Within r2SCAN, the (110) face of beta-MgMoO$_{4}$ (space group C2/m, monoclinic) is found to have a VBM depth below vacuum of 7.16 eV.

LiInSeS (space group P$\bar{3}$m1, trigonal) was studied in r²SCAN+rVV10, where its atomic volume equals 24.3 A^3/atom.